TaB2 in P6/mmm, Sb migration by the vacancy mechanism, on Ta's site, paired with a vacancy of Ta / RPBE on r2SCAN geometries (remark: the same calculation in r2SCAN missed its lab check) / extrinsic diffusion activation energy (fixed vacancy concentration): 4.96 eV
RhAl in Pm-3m, Zr migration by the vacancy mechanism, on Rh's site, paired with a vacancy of Rh / RPBE on r2SCAN geometries (remark: the same calculation in r2SCAN missed its lab check; may not be converged with the cell's size; an upper bound) / extrinsic diffusion activation energy (fixed vacancy concentration): 3.12 eV
TaN in #187, vacancy-assisted Ge migration, on N's site, paired with a vacancy of N / RPBE on r2SCAN geometries (remark: the same calculation in r2SCAN missed its lab check; may not be converged with the cell's size) / extrinsic diffusion activation energy (fixed vacancy concentration): 3.69 eV
ScAl in #221, vacancy-assisted K migration, on Sc's site, paired with a vacancy of Sc / r2SCAN (remark: this method missed its lab check; the whole cell distorts, so it may depend on the cell's size; may not be converged with the cell's size; an upper bound) / extrinsic diffusion activation energy (fixed vacancy concentration): 1.74 eV
TaSi2 in #180, vacancy-assisted Cr migration, on Ta's site, paired with a vacancy of Ta / optB86b-vdW on r2SCAN geometries (remark: the same calculation in r2SCAN missed its lab check; an upper bound; a lower path may be missing) / extrinsic diffusion activation energy (fixed vacancy concentration): 5.53 eV
RuSi in #221, vacancy-assisted In migration, on Ru's site, paired with a vacancy of Ru / PBEsol on r2SCAN geometries (remark: the same calculation in r2SCAN missed its lab check; may not be converged with the cell's size) / extrinsic diffusion activation energy (fixed vacancy concentration): 3.17 eV
Ni2Si in #62, vacancy-assisted Ru migration, on Ni's site, paired with a vacancy of Ni, axes b < a < c / optB86b-vdW on r2SCAN geometries (remark: the same calculation in r2SCAN missed its lab check) / extrinsic diffusion activation energy (fixed vacancy concentration): 1.33 eV
Ru2Al3 in #139, vacancy-assisted Pt migration, on Ru's site, paired with a vacancy of Ru / RPBE on r2SCAN geometries (remark: the same calculation in r2SCAN missed its lab check; an upper bound) / extrinsic diffusion activation energy (fixed vacancy concentration): 2.95 eV
Mo3Al in Pm-3n, Pd migration by the vacancy mechanism, on Mo's site, paired with a vacancy of Mo / optB86b-vdW on r2SCAN geometries (remark: the same calculation in r2SCAN missed its lab check; an upper bound) / extrinsic diffusion activation energy (fixed vacancy concentration): 2.31 eV
OsAl in #221, vacancy-assisted Ir migration, on Os's site, paired with a vacancy of Os / PBEsol on r2SCAN geometries (remark: the same calculation in r2SCAN missed its lab check; an upper bound) / extrinsic diffusion activation energy (fixed vacancy concentration): 3.02 eV
Ta2N in #162, vacancy-assisted Fe migration, on Ta's site, paired with a vacancy of Ta / optB86b-vdW on r2SCAN geometries (remark: the same calculation in r2SCAN missed its lab check) / extrinsic diffusion activation energy (fixed vacancy concentration): 2.70 eV
Ta2C in #164, vacancy-assisted Y migration, on Ta's site, paired with a vacancy of Ta / optB86b-vdW on r2SCAN geometries (remark: the same calculation in r2SCAN missed its lab check) / extrinsic diffusion activation energy (fixed vacancy concentration): 2.88 eV
IrAl in #221, vacancy-assisted Pd migration, on Ir's site, paired with a vacancy of Ir / RPBE on r2SCAN geometries (remark: the same calculation in r2SCAN missed its lab check; an upper bound) / extrinsic diffusion activation energy (fixed vacancy concentration): 4.32 eV
TiC in #225, vacancy-assisted Ge migration, on C's site, paired with a vacancy of C / RPBE on r2SCAN geometries (remark: the same calculation in r2SCAN missed its lab check) / extrinsic diffusion activation energy (fixed vacancy concentration): 2.24 eV
Ti2CN in I41/amd, Ta migration by the vacancy mechanism, an ordered alloy, on Ti's site, paired with a vacancy of Ti / RPBE on r2SCAN geometries (remark: the same calculation in r2SCAN missed its lab check) / extrinsic diffusion activation energy (fixed vacancy concentration): 4.41 eV
IrSi in Pnma, Mg migration by the vacancy mechanism, on Si's site, paired with a vacancy of Si, axes b < a < c / optB86b-vdW on r2SCAN geometries (remark: the same calculation in r2SCAN missed its lab check; an upper bound) / extrinsic diffusion activation energy (fixed vacancy concentration): 0.96 eV